Relaxed structures from a DFT study of these cases:
- N on C's site with added H near the interface of nitrided SiO2 on the polar faces of 4H-SiC
- N on C's site near the interface of nitrided SiO2 on the polar faces of 4H-SiC

They can include metastable forms and reference structures, such as a clean host or a free molecule. Learned potentials proposed many of the starting structures, and made any amorphous part.

A periodic cell (C82H3N14O62Si122, charge -2, net moment 1 μB), relaxed in r2SCAN:
283
Lattice="11.0972 0 0 -0.4268 11.089 0 -0.4669 -0.38 26.8402" pbc="T T T"
C 7.993 0.701 0.543
C 2.025 2.063 0.719
C 3.29 7.293 0.711
C 0.208 7.952 0.704
C 10.128 2.947 0.803
C 6.345 6.519 0.769
N 5.005 1.39 0.916
C 1.221 5.06 0.868
N 8.375 8.793 0.896
N 5.407 9.564 0.862
N 2.455 10.253 0.945
N 10.548 10.972 0.902
N 7.094 3.61 0.974
N 4.195 4.292 0.977
N 9.257 5.829 1.006
Si 9.73 1.144 1.312
Si 5.031 7.857 1.289
Si 1.998 8.554 1.346
Si 10.048 9.292 1.31
Si 7.098 10.022 1.266
Si 1.579 0.325 1.373
Si 6.688 1.893 1.363
Si 3.76 2.593 1.366
Si 0.762 3.337 1.433
Si 8.779 4.135 1.445
Si 5.848 4.782 1.447
Si 2.947 5.522 1.439
Si 8.055 7.083 1.414
Si 4.156 10.766 1.374
Si -0.153 6.249 1.481
C 9.688 1.136 3.218
C 6.715 1.864 3.249
C 5 7.778 3.205
C 1.999 8.501 3.238
C 10.132 9.241 3.216
C 7.137 10.034 3.191
C 1.583 0.385 3.254
C 3.718 2.596 3.261
C 0.752 3.338 3.299
C 8.838 4.092 3.307
C 5.861 4.833 3.308
C 2.886 5.567 3.303
C -0.115 6.293 3.328
C 7.983 7.058 3.284
C 4.15 10.739 3.255
Si 6.285 0.147 3.867
Si 3.295 0.873 3.89
Si 0.306 1.606 3.887
Si 8.412 2.359 3.887
Si 5.436 3.095 3.903
Si 2.462 3.833 3.92
Si 10.552 4.568 3.925
Si 7.564 5.33 3.924
Si 4.59 6.065 3.909
Si 1.596 6.791 3.908
Si 9.694 7.543 3.91
Si 6.713 8.303 3.865
Si 3.717 9.015 3.864
Si 0.73 9.746 3.875
Si 8.847 10.488 3.851
C 6.294 0.143 5.776
C 3.305 0.879 5.786
C 0.314 1.615 5.781
C 8.428 2.355 5.785
C 5.444 3.096 5.793
C 2.46 3.838 5.804
C 10.563 4.573 5.808
C 7.571 5.326 5.808
C 4.593 6.066 5.799
C 1.602 6.794 5.801
C 9.703 7.54 5.798
C 6.71 8.286 5.773
C 3.728 9.009 5.771
C 0.741 9.743 5.774
C 8.852 10.487 5.758
Si 1.595 0.379 6.396
Si 9.704 1.118 6.398
Si 6.722 1.864 6.415
Si 3.74 2.604 6.416
Si 0.749 3.341 6.417
Si 8.848 4.086 6.412
Si 5.865 4.825 6.426
Si 2.888 5.567 6.424
Si -0.113 6.307 6.418
Si 7.993 7.052 6.419
Si 5.008 7.787 6.418
Si 2.023 8.519 6.414
Si 10.131 9.263 6.41
Si 7.144 10.003 6.402
Si 4.16 10.737 6.403
C 1.597 0.378 8.275
C 9.704 1.114 8.28
C 6.721 1.869 8.308
C 3.743 2.608 8.296
C 0.749 3.345 8.299
C 8.845 4.092 8.287
C 5.862 4.821 8.315
C 2.888 5.567 8.306
C -0.116 6.315 8.299
C 7.995 7.046 8.311
C 5.004 7.78 8.311
C 2.024 8.521 8.307
C 10.133 9.265 8.302
C 7.142 9.998 8.296
C 4.16 10.737 8.297
Si -0.103 -0.1 8.931
Si 7.998 0.633 8.932
Si 5.011 1.375 8.941
Si 2.043 2.092 8.903
Si 10.113 2.847 8.89
Si 7.152 3.598 8.949
Si 1.175 5.097 8.92
Si 9.282 5.808 8.944
Si 6.286 6.547 8.944
Si 0.314 8.034 8.949
Si 8.426 8.773 8.936
Si 5.435 9.5 8.938
Si 2.45 10.25 8.931
Si 4.156 4.33 8.961
Si 3.295 7.288 8.96
C 10.108 2.841 10.742
C -0.097 -0.096 10.831
C 7.997 0.631 10.824
C 5.007 1.376 10.837
C 2.05 2.081 10.766
C 7.165 3.601 10.847
C 1.173 5.11 10.786
C 9.286 5.807 10.84
C 6.286 6.541 10.835
C 8.427 8.776 10.829
C 5.428 9.486 10.835
C 2.45 10.25 10.821
C 4.157 4.33 10.866
C 3.28 7.285 10.869
C 0.312 8.04 10.851
Si 0.745 3.345 11.233
Si 9.717 1.139 11.435
Si 6.716 1.875 11.447
Si 8.001 7.042 11.443
Si 7.132 9.996 11.448
Si 1.61 0.39 11.488
Si 3.708 2.605 11.489
Si 8.901 4.073 11.486
Si 5.877 4.818 11.487
Si 2.854 5.545 11.524
Si -0.11 6.304 11.516
Si 4.996 7.746 11.474
Si 2.006 8.537 11.465
Si 10.133 9.279 11.466
Si 4.157 10.733 11.45
C 0.74 3.25 12.96
N 2.036 8.693 13.226
C 9.712 1.129 13.317
C 6.7 1.871 13.317
C 7.988 7.051 13.308
C 7.119 9.989 13.336
C 4.157 10.694 13.349
C 3.699 2.579 13.396
C 8.938 4.037 13.411
C 5.919 4.819 13.4
C 2.884 5.463 13.414
C -0.175 6.323 13.378
C 4.955 7.713 13.381
C 10.134 9.303 13.373
C 1.615 0.354 13.457
Si 6.268 0.146 13.937
Si 0.351 1.706 13.913
Si 8.43 2.347 13.93
Si 7.68 5.311 13.933
Si 9.69 7.573 13.925
Si 3.662 8.963 13.853
Si 8.815 10.53 13.932
Si 3.34 0.861 14
Si 5.426 3.11 13.986
Si 2.167 3.682 14.013
Si 4.553 5.953 14.037
Si 6.684 8.251 13.957
Si 0.765 9.693 13.996
Si -0.256 4.304 14.093
Si 1.366 5.983 14.368
C 0.657 2.866 15.315
H 6.678 8.249 15.441
O 3.448 8.778 15.458
O 3.648 0.919 15.637
O 8.397 2.165 15.574
O 7.909 5.455 15.563
O 8.555 10.706 15.575
N 6.307 0.386 15.692
O 4.571 5.681 15.697
N 9.514 7.745 15.661
N 0.782 9.293 15.733
N 5.379 3.087 15.76
N 1.618 6.629 15.984
Si 7.932 0.728 16.18
Si 2.132 8.286 16.246
Si 5.06 1.443 16.284
H 0.634 2.738 16.396
Si 8.95 6.322 16.438
Si 5.013 4.486 16.721
Si -0.585 8.729 16.661
O 10.279 5.405 16.8
Si 0.55 6.183 17.269
O 6.111 5.158 17.735
O 0.016 7.655 17.747
O 7.927 0.842 17.766
O 3.914 3.924 17.829
O 8.177 6.818 17.75
O 2.606 8.375 17.781
O 9.872 9.723 17.774
O 4.903 1.5 17.908
Si 6.845 6.356 18.523
Si 3.988 2.575 18.734
O 1.102 5.6 18.696
O 5.898 7.664 18.703
O 0.215 0.709 18.89
O 2.501 1.981 18.946
Si 10.011 10.457 19.2
Si 7.615 0.343 19.255
Si 2.434 8.844 19.299
O 5.984 10.341 19.306
O 1.997 10.403 19.264
Si 1.699 0.739 19.547
Si 5.489 8.844 19.735
O 8.537 10.715 19.742
O 7.414 5.833 19.941
O 3.897 8.813 19.981
O 7.441 1.689 20.133
Si 0.648 6.385 20.07
O 1.416 7.837 20.079
O 4.603 2.778 20.212
O 10.106 6.25 20.155
O -0.378 9.807 20.553
O 8.907 3.887 20.83
Si 8.775 5.519 20.757
O 6.181 8.467 21.14
O 1.469 0.829 21.165
Si 7.913 2.695 21.321
O 1.161 5.674 21.431
Si 5.111 2.607 21.732
Si 0.215 10.665 21.822
O 6.537 3.375 21.865
O 5.435 1.072 22.158
O 8.55 6.088 22.241
O 7.594 10.425 22.15
O 8.644 1.84 22.491
Si 6.597 9.209 22.497
O 10.521 0.062 22.743
O 3.977 3.128 22.745
O 1.248 9.894 22.807
Si 8.965 0.331 22.998
Si 1.273 5.793 23.033
O 5.315 9.814 23.264
O 7.337 8.15 23.42
Si 5.281 0.242 23.545
Si 7.714 6.595 23.505
O 2.327 6.935 23.461
O 1.823 4.378 23.556
O 6.38 5.696 23.672
O -0.121 6.134 23.755
O 3.714 0.228 23.855
Si 3.176 3.66 24.04
Si 2.031 10.363 24.161
O 8.617 0.007 24.558
O 4.582 7.317 24.673
O 6.147 0.874 24.775
O 4.189 4.679 24.779
Si 5.284 5.862 24.842
O 8.617 6.54 24.821
Si 2.989 7.532 24.804
O 2.583 9.071 24.929
O 1.497 0.138 25.115
O 2.642 2.524 25.054
Si 10.106 6.052 25.124
O -0.056 2.162 25.202
O 8.276 2.361 25.338
Si 7.609 0.861 25.529
O 9.968 4.465 25.453
Si 1.416 1.655 25.695
Si 9.734 2.908 25.836
O 2.526 6.711 26.126
O -0.298 7.151 26.126
O 6.119 5.872 26.21
H 0.801 4.69 26.618

A periodic cell (C82H3N14O62Si122, charge -3), relaxed in r2SCAN:
283
Lattice="11.0972 0 0 -0.4268 11.089 0 -0.4669 -0.38 26.8402" pbc="T T T"
C 7.988 0.697 0.542
C 2.017 2.062 0.721
C 3.286 7.291 0.714
C 0.203 7.95 0.708
C 10.12 2.947 0.805
C 6.34 6.519 0.773
N 4.999 1.391 0.912
C 1.216 5.056 0.869
N 8.366 8.795 0.897
N 5.398 9.561 0.858
N 2.447 10.251 0.944
N 10.542 10.968 0.903
N 7.084 3.608 0.971
N 4.188 4.291 0.979
N 9.253 5.826 1.004
Si 9.722 1.147 1.315
Si 5.024 7.857 1.291
Si 1.993 8.551 1.349
Si 10.04 9.29 1.314
Si 7.087 10.026 1.268
Si 1.571 0.324 1.379
Si 6.685 1.889 1.368
Si 3.754 2.59 1.369
Si 0.753 3.336 1.434
Si 8.772 4.128 1.45
Si 5.842 4.782 1.45
Si 2.94 5.523 1.443
Si 8.052 7.083 1.417
Si 4.151 10.767 1.379
Si -0.157 6.245 1.487
C 9.682 1.135 3.221
C 4.995 7.778 3.208
C 1.994 8.501 3.241
C 10.127 9.238 3.218
C 7.132 10.035 3.193
C 1.578 0.385 3.257
C 6.709 1.864 3.253
C 3.712 2.595 3.261
C 0.747 3.337 3.301
C 8.833 4.091 3.311
C 5.857 4.833 3.31
C 2.88 5.568 3.306
C -0.121 6.292 3.332
C 7.976 7.056 3.285
C 4.146 10.739 3.258
Si 6.282 0.147 3.863
Si 3.291 0.871 3.887
Si 0.302 1.602 3.888
Si 8.409 2.359 3.881
Si 5.432 3.095 3.904
Si 2.46 3.832 3.921
Si 10.547 4.568 3.924
Si 7.563 5.329 3.923
Si 4.588 6.064 3.909
Si 1.591 6.791 3.904
Si 9.689 7.542 3.909
Si 6.713 8.303 3.865
Si 3.714 9.017 3.863
Si 0.726 9.747 3.876
Si 8.848 10.486 3.853
C 6.301 0.144 5.778
C 3.312 0.881 5.788
C 0.321 1.617 5.784
C 8.435 2.356 5.786
C 5.45 3.097 5.795
C 2.466 3.84 5.807
C 10.57 4.574 5.811
C 7.577 5.327 5.81
C 4.598 6.068 5.801
C 1.608 6.796 5.803
C 9.709 7.541 5.8
C 6.716 8.288 5.775
C 3.735 9.01 5.773
C 0.748 9.744 5.777
C 8.86 10.489 5.762
Si 1.6 0.381 6.396
Si 9.711 1.119 6.398
Si 6.728 1.865 6.413
Si 3.744 2.605 6.417
Si 0.754 3.342 6.418
Si 8.853 4.087 6.411
Si 5.87 4.827 6.425
Si 2.893 5.569 6.424
Si -0.108 6.308 6.417
Si 7.998 7.054 6.419
Si 5.015 7.789 6.417
Si 2.028 8.52 6.414
Si 10.136 9.264 6.411
Si 7.15 10.004 6.401
Si 4.166 10.738 6.402
C 1.597 0.379 8.279
C 9.704 1.115 8.285
C 6.721 1.87 8.309
C 3.743 2.609 8.3
C 0.75 3.346 8.305
C 8.846 4.092 8.29
C 5.862 4.822 8.319
C 2.889 5.568 8.311
C -0.115 6.315 8.302
C 7.995 7.047 8.315
C 5.005 7.781 8.315
C 2.023 8.522 8.31
C 10.133 9.265 8.307
C 7.142 9.998 8.3
C 4.161 10.737 8.3
Si -0.103 -0.1 8.932
Si 7.997 0.633 8.933
Si 5.012 1.375 8.941
Si 2.042 2.092 8.905
Si 10.114 2.848 8.892
Si 7.152 3.598 8.947
Si 1.175 5.098 8.923
Si 9.283 5.808 8.944
Si 6.286 6.547 8.943
Si 8.426 8.774 8.936
Si 5.434 9.502 8.939
Si 2.449 10.25 8.931
Si 4.156 4.33 8.961
Si 3.296 7.29 8.961
Si 0.314 8.034 8.95
C 10.107 2.842 10.749
C -0.1 -0.096 10.834
C 7.993 0.631 10.826
C 5.004 1.376 10.839
C 2.046 2.082 10.771
C 7.161 3.601 10.848
C 1.17 5.11 10.792
C 9.284 5.806 10.843
C 6.283 6.542 10.838
C 8.423 8.776 10.833
C 5.424 9.486 10.84
C 2.446 10.25 10.824
C 4.154 4.331 10.869
C 3.278 7.287 10.871
C 0.309 8.039 10.856
Si 0.744 3.346 11.241
Si 9.713 1.138 11.435
Si 6.714 1.874 11.447
Si 8 7.042 11.443
Si 7.128 9.997 11.448
Si 1.608 0.391 11.491
Si 3.704 2.604 11.492
Si 8.898 4.072 11.485
Si 5.874 4.818 11.486
Si 2.852 5.548 11.524
Si -0.112 6.303 11.52
Si 4.993 7.749 11.473
Si 2.003 8.538 11.466
Si 10.131 9.278 11.467
Si 4.153 10.735 11.452
C 0.743 3.25 12.97
N 2.035 8.695 13.231
C 9.709 1.128 13.318
C 6.698 1.871 13.32
C 7.987 7.051 13.311
C 7.118 9.989 13.339
C 3.697 2.579 13.4
C 8.935 4.037 13.412
C 5.917 4.819 13.403
C 2.885 5.469 13.412
C -0.175 6.318 13.387
C 4.956 7.713 13.384
C 10.133 9.303 13.378
C 4.155 10.695 13.353
C 1.612 0.357 13.462
Si 6.266 0.146 13.936
Si 0.344 1.704 13.918
Si 8.427 2.346 13.928
Si 7.678 5.311 13.932
Si 9.69 7.571 13.924
Si 3.662 8.963 13.854
Si 8.814 10.53 13.933
Si 3.338 0.862 14
Si 5.424 3.11 13.985
Si 2.169 3.687 14.031
Si 4.552 5.955 14.036
Si 6.683 8.252 13.958
Si 0.764 9.697 13.997
Si -0.261 4.3 14.096
Si 1.37 5.976 14.371
C 0.629 2.86 15.325
H 6.679 8.25 15.442
O 3.449 8.777 15.461
O 3.645 0.919 15.641
O 8.393 2.166 15.575
O 7.908 5.455 15.566
O 8.553 10.706 15.579
N 6.304 0.386 15.695
O 4.573 5.686 15.7
N 9.516 7.745 15.664
N 0.782 9.295 15.738
N 5.379 3.087 15.763
N 1.616 6.63 15.989
Si 7.929 0.729 16.178
Si 2.131 8.287 16.246
Si 5.058 1.443 16.282
H 0.593 2.729 16.406
Si 8.948 6.323 16.438
Si 5.009 4.486 16.718
Si -0.584 8.729 16.661
O 10.275 5.408 16.812
Si 0.548 6.186 17.272
O 6.106 5.156 17.738
O 8.172 6.821 17.75
O 7.925 0.844 17.766
O 3.911 3.925 17.831
O 0.015 7.658 17.752
O 2.604 8.379 17.783
O 9.867 9.721 17.777
O 4.901 1.5 17.909
Si 6.841 6.356 18.52
Si 3.987 2.576 18.733
O 1.099 5.602 18.701
O 5.894 7.664 18.704
O 0.215 0.708 18.885
O 2.499 1.982 18.947
Si 10.009 10.458 19.199
Si 7.613 0.347 19.253
Si 2.432 8.845 19.301
O 5.984 10.341 19.307
O 1.998 10.406 19.272
Si 1.697 0.741 19.548
Si 5.488 8.844 19.736
O 8.536 10.722 19.743
O 7.409 5.833 19.94
O 3.896 8.814 19.983
O 7.436 1.693 20.13
Si 0.643 6.388 20.073
O 1.413 7.839 20.082
O 4.6 2.779 20.212
O 10.099 6.254 20.155
O -0.379 9.81 20.552
O 8.901 3.889 20.831
Si 8.769 5.522 20.759
O 6.181 8.467 21.139
O 1.46 0.836 21.163
Si 7.907 2.696 21.322
O 1.151 5.678 21.433
Si 5.105 2.607 21.734
Si 0.211 10.669 21.823
O 6.53 3.377 21.864
O 7.593 10.423 22.148
O 5.433 1.073 22.156
O 8.54 6.093 22.239
O 8.639 1.839 22.487
Si 6.594 9.21 22.499
O 10.515 0.064 22.74
O 3.966 3.126 22.741
O 1.247 9.9 22.803
Si 8.958 0.331 23.003
Si 1.26 5.796 23.039
O 5.309 9.816 23.257
O 7.331 8.149 23.421
Si 5.28 0.245 23.547
Si 7.707 6.592 23.511
O 2.31 6.941 23.461
O 1.817 4.38 23.55
O 6.373 5.694 23.669
O 3.711 0.232 23.847
O -0.135 6.131 23.755
Si 3.166 3.658 24.041
Si 2.029 10.368 24.162
O 8.608 0.001 24.556
O 4.572 7.313 24.649
O 6.148 0.874 24.77
O 4.183 4.676 24.771
Si 5.275 5.861 24.842
O 8.611 6.535 24.822
Si 2.982 7.533 24.805
O 2.586 9.075 24.92
O 2.628 2.521 25.047
O 1.491 0.141 25.109
Si 10.099 6.047 25.135
O -0.066 2.153 25.195
O 8.275 2.356 25.332
O 9.963 4.458 25.444
Si 7.608 0.857 25.541
Si 1.405 1.655 25.703
Si 9.73 2.903 25.844
O 2.523 6.713 26.122
O -0.304 7.149 26.125
O 6.106 5.879 26.207
H 0.797 4.687 26.619
